DFT results

gaseous MnCp(CO)2(OH2)⁺, doublet, cation of: aquadicarbonyl(cyclopentadienyl)manganese
functional: PBE0-D3(BJ)//ωB97X-D3(BJ)
electronic energy of the sextet relative to the doublet: 0.38 eV
electronic energy difference E(quartet) − E(doublet): 0.45 eV